| compound | symmetry | system | functional | remark | result |
|---|---|---|---|---|---|
| Al2PSb | #156 | - | MACE-MPA-0 (machine-learned potential) | - | bulk modulus 71 GPa |
| Hf4ZrN5 | #166 | neutral Hf monovacancy (site 1 of 2), relative to the pure elements, supercell of 40 atoms | PBEsol | doubtful | defect formation energy 2.81 eV |